Calculated properties

With HISS, we obtain for scheelite-type USiO4 a highest spin moment of any atom of 1.716 μB.
Calculations on MnCr2Se4 in #227 with SCAN yield a highest spin moment of any atom of 4.349 μB.
With DFT-HSE06, we obtain for NbMo2CrN2 in #99 (remark: doubtful) a highest spin moment of any atom of 2.644 μB.
Calculations on Pd_Li in RbLiCdS2 in #119 (1 in 5) with r2SCAN+rVV10 (remark: doubtful: this method may have relaxed the cell to another structure than the given one) yield a highest spin moment of any atom of 0.504 μB.